DFT results

Formula, System, Theory, Result
gaseous Ga(OMe)3, name: trimethoxogallium, ωB97M-V//ωB97X-D3(BJ), Ga 4s AO contribution to the excess-electron MO (optimized anion) 32 %; Ga 4p AO contribution to the excess-electron MO (optimized anion) 28 %; O 2p AO contribution to the excess-electron MO (optimized anion) 25 %; C 2p AO contribution to the excess-electron MO (optimized anion) 4 %; fraction of the relaxed anion's excess-electron orbital outside the occupied free-atom shells 7 %; √⟨r²⟩ of the excess-electron orbital at the anion's equilibrium structure 2.0 Å
gaseous GaCl3(PMe3), name: trichloro(trimethylphosphine)gallium, ωB97M-V//ωB97X-D3(BJ), Ga 4s AO contribution to the excess-electron MO (optimized anion) 40 %; Cl 3p AO contribution to the excess-electron MO (optimized anion) 36 %; Ga 4p AO contribution to the excess-electron MO (optimized anion) 16 %; fraction of the relaxed anion's excess-electron orbital outside the occupied free-atom shells 4 %; √⟨r²⟩ of the excess-electron orbital at the anion's equilibrium structure 2.2 Å
gaseous GaMe(NHMe), name: methyl(methylamido)gallium, ωB97M-V//ωB97X-D3(BJ), Ga 4s AO contribution to the excess-electron MO (optimized anion) 34 %; Ga 4p AO contribution to the excess-electron MO (optimized anion) 32 %; C 2p AO contribution to the excess-electron MO (optimized anion) 15 %; H 1s AO contribution to the excess-electron MO (optimized anion) 5 %; fraction of the relaxed anion's excess-electron orbital outside the occupied free-atom shells 7 %; √⟨r²⟩ of the excess-electron orbital at the anion's equilibrium structure 2.1 Å
gaseous GaMe(O2CH), name: (formato)(methyl)gallium, ωB97M-V//ωB97X-D3(BJ), Ga 4s AO contribution to the excess-electron MO (optimized anion) 33 %; Ga 4p AO contribution to the excess-electron MO (optimized anion) 31 %; C 2p AO contribution to the excess-electron MO (optimized anion) 22 %; fraction of the relaxed anion's excess-electron orbital outside the occupied free-atom shells 4 %; √⟨r²⟩ of the excess-electron orbital at the anion's equilibrium structure 2.0 Å
gaseous GaF(NH2), name: amidofluorogallium, ωB97M-V//ωB97X-D3(BJ), Ga 4s AO contribution to the excess-electron MO (optimized anion) 47 %; Ga 4p AO contribution to the excess-electron MO (optimized anion) 20 %; N 2p AO contribution to the excess-electron MO (optimized anion) 13 %; F 2p AO contribution to the excess-electron MO (optimized anion) 7 %; fraction of the relaxed anion's excess-electron orbital outside the occupied free-atom shells 6 %; √⟨r²⟩ of the excess-electron orbital at the anion's equilibrium structure 1.9 Å
gaseous GaF3, name: gallium trifluoride, ωB97M-V//ωB97X-D3(BJ), Ga 4s AO contribution to the excess-electron MO (optimized anion) 46 %; F 2p AO contribution to the excess-electron MO (optimized anion) 23 %; Ga 4p AO contribution to the excess-electron MO (optimized anion) 21 %; fraction of the relaxed anion's excess-electron orbital outside the occupied free-atom shells 9 %; √⟨r²⟩ of the excess-electron orbital at the anion's equilibrium structure 1.7 Å
gaseous GaOF, name: fluorooxogallium, ωB97M-V//ωB97X-D3(BJ), Ga 4s AO contribution to the excess-electron MO (optimized anion) 42 %; O 2p AO contribution to the excess-electron MO (optimized anion) 24 %; Ga 4p AO contribution to the excess-electron MO (optimized anion) 16 %; F 2p AO contribution to the excess-electron MO (optimized anion) 8 %; fraction of the relaxed anion's excess-electron orbital outside the occupied free-atom shells 9 %; √⟨r²⟩ of the excess-electron orbital at the anion's equilibrium structure 1.9 Å
gaseous GaMe(OH), name: hydroxo(methyl)gallium, ωB97M-V//ωB97X-D3(BJ), Ga 4s AO contribution to the excess-electron MO (optimized anion) 33 %; Ga 4p AO contribution to the excess-electron MO (optimized anion) 28 %; C 2p AO contribution to the excess-electron MO (optimized anion) 16 %; O 2p AO contribution to the excess-electron MO (optimized anion) 8 %; fraction of the relaxed anion's excess-electron orbital outside the occupied free-atom shells 8 %; √⟨r²⟩ of the excess-electron orbital at the anion's equilibrium structure 2.1 Å
gaseous Ga(O)Me, name: methyloxogallium, ωB97M-V//ωB97X-D3(BJ), Ga 4s AO contribution to the excess-electron MO (optimized anion) 26 %; Ga 4p AO contribution to the excess-electron MO (optimized anion) 24 %; O 2p AO contribution to the excess-electron MO (optimized anion) 21 %; C 2p AO contribution to the excess-electron MO (optimized anion) 10 %; C 2s AO contribution to the excess-electron MO (optimized anion) 4 %; fraction of the relaxed anion's excess-electron orbital outside the occupied free-atom shells 13 %
gaseous Ga(NMe2)2, name: bis(dimethylamido)gallium, ωB97M-V//ωB97X-D3(BJ), Ga 4s AO contribution to the excess-electron MO (optimized anion) 31 %; N 2p AO contribution to the excess-electron MO (optimized anion) 27 %; Ga 4p AO contribution to the excess-electron MO (optimized anion) 25 %; H 1s AO contribution to the excess-electron MO (optimized anion) 6 %; √⟨r²⟩ of the excess-electron orbital at the anion's equilibrium structure 2.2 Å
gaseous GaMeI, name: iodo(methyl)gallium, ωB97M-V//ωB97X-D3(BJ), Ga 4s AO contribution to the excess-electron MO (optimized anion) 31 %; Ga 4p AO contribution to the excess-electron MO (optimized anion) 25 %; C 2p AO contribution to the excess-electron MO (optimized anion) 19 %; I 5p AO contribution to the excess-electron MO (optimized anion) 14 %; fraction of the relaxed anion's excess-electron orbital outside the occupied free-atom shells 5 %; √⟨r²⟩ of the excess-electron orbital at the anion's equilibrium structure 2.2 Å